When O_1 on Rh(100) is calculated with RPBE (remark: the same calculation in r2SCAN+rVV10 missed its lab check on barriers), the lowest-barrier direction's hop activation energy is 0.077 eV.